Computed values

Task: estimate the r2SCAN-L result for chromium monoboride (Cmcm, #63) (+0.75% [001]/[010] shear strain).
Answer: electronic density of states near the Fermi level (within about 0.2 eV) 0.670 states/eV per atom, average Fermi velocity 3.303 10⁵ m/s, energy relative to the unstrained structure 0.320 meV/atom and shearing stress (τ) 1.661 GPa

Task: estimate the r²SCAN result for ScCuGe (P-62m, #189).
Answer: electronic density of states near the Fermi level (within about 0.2 eV) 0.152 states/eV per atom